According to DFT-r2SCAN, orthorhombic Y3Pt4In4 (Immm) has a spectral extent of optical hyperbolicity of 0.00 eV and an interband ε2 averaged over 800–2500 nm of 44.
At the DFT-r2SCAN level, tetragonal MgZr8 (I4/mmm) shows a spectral extent of optical hyperbolicity of 0.00 eV and an interband ε2 averaged over 800–2500 nm of 55.
According to DFT-r2SCAN, tetragonal Ag2Zn2Ga (P4/mbm) has an average atomic basin volume of silver from Bader analysis of 18.4 Å3, an average atomic basin volume of zinc from Bader analysis of 14.3 Å3 and an average atomic basin volume of gallium from Bader analysis of 19.8 Å3.
At the r²SCAN+rVV10 level, triclinic C18H24CuN6O10 (P-1) shows a magnetization M of 0.02 Bohr magnetons per atom.